Computed values

r²SCAN gives strontium chromate in P21/c (for T = 300 K) a median free path (heat carriers) of 7.9 nm, a median speed (heat carriers) of 2.3 km/s and a median lifetime (heat carriers) of 2.7 ps.

r²SCAN gives MnCr2Se2S2 in F-43m (for T = 600 K) a median free path (heat carriers) of 73 nm, a median speed (heat carriers) of 2.6 km/s and a median lifetime (heat carriers) of 20 ps.

r²SCAN gives Mg2TeO5 in C2/c (for T = 600 K) a median free path (heat carriers) of 19 nm, a median speed (heat carriers) of 3.6 km/s and a median lifetime (heat carriers) of 3.8 ps.

r²SCAN+rVV10 predicts that YCuTe2 in P3m1 (for T = 300 K) has a median free path (heat carriers) of 53 nm, a median speed (heat carriers) of 1.9 km/s and a median lifetime (heat carriers) of 25 ps.